Computed values

DFT-r2SCAN run on wurtzite Al₀.₆₇Sc₀.₃₃N with 8.33% In on the cation sublattice, cell and ions relaxed to zero stress, one Al₂₈Sc₁₆In₄N₄₈ SQS cell, single ferroelectric domain (remark: not checked against measurements) finished: piezoelectric constant e33 = 2.25 C/m², piezoelectric constant e31 = -0.67 C/m², piezoelectric constant e15 = -0.26 C/m², piezoelectric constant e31,f of a clamped film = -2.01 C/m²
DFT (LDA) run on wurtzite AlN with Sc on 27.1% of the cation sites, stress-free, one quasi-random Al35Sc13N48 cell, single domain finished: piezoelectric constant e33 = 2.50 C/m², piezoelectric constant e31 = -0.78 C/m², piezoelectric constant e15 = -0.29 C/m², piezoelectric constant e31,f of a clamped film = -2.33 C/m²
DFT (LDA) run on wurtzite-structure AlN containing 12.5 at.% beryllium and 12.5 at.% titanium relative to total cations, cell and ions relaxed to zero stress, one Al₃₆Be₆Ti₆N₄₈ SQS cell, single ferroelectric domain (remark: not checked against measurements) finished: piezoelectric constant e33 = 2.50 C/m², piezoelectric constant e31 = -0.68 C/m², piezoelectric constant e15 = -0.24 C/m², piezoelectric constant e31,f of a clamped film = -1.90 C/m²
DFT (LDA) run on wurtzite GaN with Zn on 16.7% of the cation sites and Hf on 16.7% of the cation sites, (0001) film at -2% biaxial strain, one quasi-random Ga32Zn8Hf8N48 cell, single domain (remark: not checked against measurements) finished: piezoelectric constant e33 = 1.01 C/m², piezoelectric constant e31 = -0.66 C/m², piezoelectric constant e15 = -0.40 C/m², piezoelectric constant e31,f of a clamped film = -1.06 C/m²
DFT-PBEsol run on wurtzite GaN with In on 33.3% of the cation sites, (0001) film at +1% biaxial strain, one quasi-random Ga32In16N48 cell, single domain (remark: not checked against measurements) finished: piezoelectric constant e33 = 1.05 C/m², piezoelectric constant e31 = -0.40 C/m², piezoelectric constant e15 = -0.29 C/m², piezoelectric constant e31,f of a clamped film = -0.72 C/m²
DFT-PBEsol run on polar orthorhombic (Pca21) ZrO2 with C on 6.25% of the cation sites, stress-free, one quasi-random Zr30C2O64 cell, single domain, axis 1 the long one and 3 along the polarization as counted from fluorite (remark: not checked against measurements) finished: piezoelectric constant e33 = -0.80 C/m², piezoelectric constant e31 = -1.20 C/m², piezoelectric constant e32 = -1.25 C/m², piezoelectric constant e15 = -0.19 C/m², piezoelectric constant e24 = 0.60 C/m²
DFT (LDA) run on calcium-doped Hf₀.₅Zr₀.₅O₂ in the polar Pca2_1 phase, Ca on 3.12% of cation sites with compensating V_O on 1.56% of O sites, film orientation (111), biaxial strain -3%, alloy model: one Zr₁₆Hf₁₅CaO₆₃ SQS, domain state: single, tensor axes: 1 = long axis, 3 = P direction from the fluorite reference (remark: not checked against measurements) finished: piezoelectric constant e33 = -2.83 C/m², piezoelectric constant e31 = -0.34 C/m², piezoelectric constant e32 = -2.11 C/m², piezoelectric constant e15 = 0.04 C/m², piezoelectric constant e24 = 0.85 C/m²
DFT-r2SCAN run on polar orthorhombic (Pca21) Hf0.5Zr0.5O2 with Te on 12.5% of the cation sites, stress-free, one quasi-random Hf14Zr14Te4O64 cell, single domain, axis 1 the long one and 3 along the polarization as counted from fluorite (remark: not checked against measurements; functionals disagree widely) finished: piezoelectric constant e33 = -0.63 C/m²
r2SCAN+rVV10 run on HfO₂:(Al,Ta) in the polar Pca2₁ phase, on 12.5% and 12.5% of cation sites respectively, zero stress, single Hf₂₄Al₄Ta₄O₆₄ SQS, single domain, axis 1 ∥ long axis, axis 3 ∥ P (fluorite reference) (remark: not checked against measurements) finished: piezoelectric constant e33 = -2.19 C/m², piezoelectric constant e31 = -3.85 C/m², piezoelectric constant e32 = -2.05 C/m², piezoelectric constant e15 = -0.67 C/m², piezoelectric constant e24 = 0.36 C/m²
DFT (LDA) run on wurtzite AlN with 4.17% Lu on the cation sublattice, cell and ions relaxed to zero stress, one Al₄₆Lu₂N₄₈ SQS cell, single ferroelectric domain (remark: not checked against measurements) finished: piezoelectric constant e33 = 1.71 C/m², piezoelectric constant e31 = -0.68 C/m², piezoelectric constant e15 = -0.36 C/m², piezoelectric constant e31,f of a clamped film = -1.26 C/m²
DFT (LDA) run on wurtzite GaN with Zn on 33.3% of the cation sites and Ta on 16.7% of the cation sites, stress-free, one quasi-random Ga24Zn16Ta8N48 cell, single domain (remark: not checked against measurements) finished: piezoelectric constant e33 = 1.63 C/m², piezoelectric constant e31 = -0.47 C/m², piezoelectric constant e15 = -0.20 C/m², piezoelectric constant e31,f of a clamped film = -1.19 C/m²
DFT-r2SCAN run on wurtzite ZnO with 16.7% Mg on the cation sublattice, single-domain (0001) epitaxial film, -1% biaxial strain, alloy modeled by one Zn₄₀Mg₈O₄₈ SQS (remark: not checked against measurements) finished: piezoelectric constant e33 = 1.18 C/m², piezoelectric constant e31 = -0.70 C/m², piezoelectric constant e15 = -0.53 C/m², piezoelectric constant e31,f of a clamped film = -1.27 C/m²
DFT-HSE06 run on wurtzite ZnO:Mg with 25% cation substitution and Mg columns running along the c axis, unstrained single-domain Zn₃₆Mg₁₂O₄₈ supercell (remark: not checked against measurements) finished: piezoelectric constant e33 = 1.26 C/m², piezoelectric constant e31 = -0.57 C/m², piezoelectric constant e15 = -0.43 C/m², piezoelectric constant e31,f of a clamped film = -1.19 C/m²
DFT-PBEsol run on lead-doped Hf₀.₅Zr₀.₅O₂ in the polar Pca2_1 phase, Pb on 9.38% of cation sites with compensating V_O on 4.69% of O sites, zero stress, single Zr₁₅Hf₁₄Pb₃O₆₁ SQS, single domain, axis 1 ∥ long axis, axis 3 ∥ P (fluorite reference) (remark: not checked against measurements) finished: piezoelectric constant e33 = -1.69 C/m², piezoelectric constant e31 = -1.65 C/m², piezoelectric constant e32 = -2.32 C/m², piezoelectric constant e15 = -0.28 C/m², piezoelectric constant e24 = 0.61 C/m²
DFT-HSE06 run on HfO₂ in the polar orthorhombic Pca2_1 structure with Al replacing 3.12% and Gd replacing 3.12% of the cations, charge-balanced by vacancies on 1.56% of the O sites, zero stress, single Hf₃₀AlGdO₆₃ SQS, single domain, axis 1 ∥ long axis, axis 3 ∥ P (fluorite reference) (remark: not checked against measurements) finished: piezoelectric constant e33 = -1.38 C/m², piezoelectric constant e31 = -2.04 C/m², piezoelectric constant e32 = -1.36 C/m², piezoelectric constant e15 = -0.32 C/m², piezoelectric constant e24 = 0.58 C/m²
DFT (LDA) run on antimony-doped ZrO₂ in the polar Pca2_1 phase, Sb on 12.5% of cation sites with compensating V_O on 3.12% of O sites, zero stress, single Zr₂₈Sb₄O₆₂ SQS, single domain, axis 1 ∥ long axis, axis 3 ∥ P (fluorite reference) (remark: not checked against measurements; functionals disagree widely) finished: piezoelectric constant e33 = -1.70 C/m²